crystal  symmetry  case  method  surface energy γ [J m-2]
MoSi6VW(100) surface  Fmm2  6.7 Å film  PBEsol  2.43